DFT results

HSE06 run on InBiTe2 [R3m], (11-20) surface, 8.8 Å film finished: CBM depth below vacuum = 3.5 eV
r2SCAN+D3(BJ) run on Ga2S3 (gallium sesquisulfide) [Cmc21], 2D sheet, 1 ML finished: CBM depth below vacuum = 4.6 eV